Calculated properties

formula, case, theory, remark, result
gas-phase reaction CHF₂OCH₃⁻ (weakly bound complex) → CHF₂OCH₂⁻ + H, parent molecule: difluoromethyl methyl ether, ωB97M-V//ωB97X-D3(BJ), not checked against measurements; the ion is at best metastable, dissociation energy at 0 K 3.37 eV
"TiSi(210) surface reaction SiBrN(CH₃)₂* → SiN(CH₃)₂* + Br* (Si-terminated slab, cell edges b < c < a)", -, optB88-vdW//rev-vdW-DF2, the same calculation in rev-vdW-DF2 missed its lab check, activation barrier from the adsorbed reactant 0.02 eV
bare RuAl(110), "C atom (bonded to 2 O and C, and to Ru of the surface) of intact adsorbed EtCOOH, coverage 1.00 per nm²", r²SCAN ΔSCF on r²SCAN+rVV10 geometries, not checked against measurements, "core-level C 1s binding-energy shift (relative to C bonded to 2 O and C in gaseous EtCOOH, after adding the adsorbate-free surface's work function) -3.58 eV; initial-state part of the C 1s shift (relative to C bonded to 2 O and C in gaseous EtCOOH, after adding the adsorbate-free surface's work function) 0.51 eV; final-state (screening) part of the C 1s shift (relative to C bonded to 2 O and C in gaseous EtCOOH, after adding the adsorbate-free surface's work function) -4.09 eV"
"aqueous conversion of [Ni(C5H10NO2S)(H2O)3]⁺ (octahedral, triplet, ligand bound by 1 amine N, 1 carboxyl O and 1 thioether S) to [Ni(C5H10NO2S)(H2O)2]⁺ (square pyramidal, triplet, ligand bound by 1 amine N, 1 carboxyl O and 1 thioether S)", "balanced by liquid water; ligand, in any protonation state: L-methioninate", ωB97M-V/SMD//B3LYP-D4 with no outer waters, not checked against measurements, standard Gibbs energy change at 25 °C 24.9 kJ/mol